{"formula": "Al2CoPt3Pd3", "sg": "No. 8", "xc": "DFT (PBEsol)", "density of states within about 0.4 eV of the Fermi energy [states/eV per atom]": 0.770, "spin polarization near EF [%]": -43.38, "maximum site-projected spin moment [μB]": 1.620, "E_mix (ref. Pd6CoAl2 and Pt6CoAl2, both Fmmm) [meV/atom]": -9.112}
{"formula": "Zr3AlC2 MAX phase", "sg": "P63/mmc", "case": "Ge substituting for C, 6.25% Ge", "xc": "HSE06 hybrid DFT", "density of states within about 0.4 eV of the Fermi energy [states/eV per atom]": 0.225}